* LaBC [I4mm], (100) surface, 9.9 Å film: r2SCAN+SOC (remark: doubtful: it includes the strain energy of another functional's geometry) surface energy 0.94 J/m²
* titanium(IV) oxide (TiO2) [P3221]: GGA-PBE density 2.193 g/cm³, mean distance to the nearest neighbour 1.822 Å, lattice constant a 5.756 Å, lattice constant c 6.324 Å, mean distance from Ti to its 4 nearest neighbours 1.822 Å [measured: TiO2 (rutile, P42/mnm): density = 4.24 g/cm³]